DFT results

At the HSE06 level, P_Si-F_C in 4H-SiC (P63mc) (in its lowest form at each charge) (remark: not checked against measurements) shows a lowest principal value of the elastic dipole tensor for q = +2, E_F = E_VBM (positive = expansive) of -4.1 eV, a middle eigenvalue of the elastic dipole tensor, charge state +2, E_F at the valence band maximum (positive for lattice expansion) of 4.5 eV and a P_max(q = +2, E_F = E_VBM), largest eigenvalue of the elastic dipole tensor (positive = expansion) of 16.4 eV. According to HSEsol, Y on Si's site in diamond cubic Si (Fd-3m) (in its lowest form at each charge) has a lowest principal value of the elastic dipole tensor for q = +1, E_F = E_VBM (positive = expansive) of 1.9 eV, a middle eigenvalue of the elastic dipole tensor, charge state +1, E_F at the valence band maximum (positive for lattice expansion) of 5.4 eV and a P_max(q = +1, E_F = E_VBM), largest eigenvalue of the elastic dipole tensor (positive = expansion) of 10.2 eV. According to r²SCAN, V_O-F_O in monoclinic HfO2 (in its lowest form at each charge) (remark: not checked against measurements) has a lowest principal value of the elastic dipole tensor for q = -1, E_F = E_VBM (positive = expansive) of -2.2 eV, a middle eigenvalue of the elastic dipole tensor, charge state -1, E_F at the valence band maximum (positive for lattice expansion) of -0.9 eV and a P_max(q = -1, E_F = E_VBM), largest eigenvalue of the elastic dipole tensor (positive = expansion) of 7.8 eV. According to PBEsol, the point defect Mn_i in bixbyite In2O3 (in the lowest form on its migration path) (remark: depends on the cell's size; a rival form or path lies close; the supercell may bias an open shell's anisotropy; not checked against measurements) has a lowest principal value of the elastic dipole tensor for q = +3, E_F = E_VBM (positive = expansive) of 6.7 eV, a middle eigenvalue of the elastic dipole tensor, charge state +3, E_F at the valence band maximum (positive for lattice expansion) of 13.8 eV and a P_max(q = +3, E_F = E_VBM), largest eigenvalue of the elastic dipole tensor (positive = expansion) of 18.7 eV.